Simulation summary

Crystal; Symmetry; Theory; Remark; ΔE_f [eV/atom]
Mg5In2Sn2; C2/m; PET-MAD-S 1.6 (machine-learned potential); -; -0.10
tetragonal AgAuHf; #123; HSE06; doubtful: it includes the strain energy of another functional's geometry; -0.28
tetragonal RhV; #123; r²SCAN; -; -0.40
monoclinic O₈Pd₂PtZn₂; #12; MACE-MPA-0 (machine-learned potential); -; -0.85